Calculated properties

compound; symmetry; functional; remark; total magnetic moment per atom [Bohr magnetons per atom]
Fe47AlGe16; I4/mmm; r2SCAN meta-GGA; -; 1.91
Ta3Pd7Au2; I4/mmm, #139; r2SCAN meta-GGA; -; 0.00
C6H8N4; Pna21; r2SCAN meta-GGA; -; 0.00
NaSmTe2; R-3m, #166; r2SCAN+rVV10; 4f moments left out; 0.00
C49 TiSi2; -; DFT (PBEsol); -; 0.00
NpPd8; I4/mmm, #139; r2SCAN meta-GGA; the magnetic order is undecided; 0.00
Ti2GaO; P63/mmc, #194; r2SCAN meta-GGA; the magnetic order is undecided; 0.00
Ca15Cu16FeO32; I4/mmm, #139; r2SCAN+U; the magnetic order is undecided; 0.06
Fe3Co4Ge; P4/mmm; r2SCAN meta-GGA; -; 1.97
K2NiF4-type Sr2CoO4; -; r2SCAN meta-GGA; the magnetic order is undecided; 0.29
CF4; C2/c, #15; r2SCAN+rVV10; -; 0.00
Zn15NbO16; Cm, #8; r2SCAN meta-GGA; -; 0.00